Calculated properties

When Ru at the Σ19 (116)[1-10] symmetric tilt grain boundary in bcc Mo (most stable interstitial site, one solute atom per 0.61 nm²) is calculated with r²SCAN (remark: this method missed its lab check), the solute segregation energy, referenced to a substitutional site in bulk Mo (negative values favour segregation) is -0.34 eV.